DFT results

When geikielite (MgTiO3) (space group R-3) (on the r2SCAN structure) is calculated with HISS, the calculated band-gap energy is 6.1 eV. As measured, MgTiO3 (R-3) has a band gap of 3.7 eV (298 K).
When zinc-blende BeSe (space group F-43m) is calculated with DFT-HSE06, the calculated band-gap energy is 3.5 eV. Experimentally, it has a band gap of 4.0 eV.